| Crystal | Space group | Functional | Result |
|---|---|---|---|
| NaAm(CO3)2 | Pmc21 | r2SCAN | magnetic moment 0.00 μB/atom |
| tetragonal CaCu6As2 | P4/mmm | r2SCAN | calculated band gap 0.00 eV |
| tetragonal MnNi5S | P4/mmm | r2SCAN | Mn 3d projected DOS at the Fermi level (states/eV per Mn atom) 0.074; Ni 3d projected DOS at the Fermi level (states/eV per Ni atom) 0.45; S 3p projected DOS at the Fermi level (states/eV per S atom) 0.22 |
| orthorhombic VMoIrPt | Pmmm | r2SCAN | 5d-projected electron count per Pt site in the occupied bands 8.8; occupied Pt 5d band center relative to the Fermi level -4.51 eV |
| triclinic C18H12F3NO3 | P-1 | r2SCAN+rVV10 | minimum C–H interatomic distance 1.08 Å; minimum C–O interatomic distance 1.20 Å; shortest C–C bond length 1.34 Å; minimum C–F interatomic distance 1.35 Å; minimum C–N interatomic distance 1.37 Å |
| rhombohedral CoZr3S6 | R-3 | r2SCAN | volume per atom 19.8 Å^3/atom |
| Sr3Ca2Al5Sn | P-6m2 | r2SCAN | bare intraband plasma frequency ħω_p 2.62 eV; smallest eigenvalue of the unscreened plasma frequency tensor 2.56 eV; lowest bulk plasmon energy 11.72 eV; solar absorptance at zero transmittance 46 %; light transmittance τ_v of a 10 nm layer 22 %; width of the hyperbolic region 0.00 eV |
| tetragonal Hf8Si | I4/mmm | r2SCAN | calculated band gap 0.00 eV |